Simulation summary

monoclinic Ru5Rh(100) surface in C2/m, 6.5 Å thick layer by r²SCAN (remark: doubtful: it includes the strain energy of another functional's geometry) => surface energy γ 2.6 J m⁻²
wurtzite InSb(10-10) surface in P63mc, 8.0 Å thick layer by WC (remark: doubtful: it includes the strain energy of another functional's geometry) => surface energy γ 0.4 J m⁻²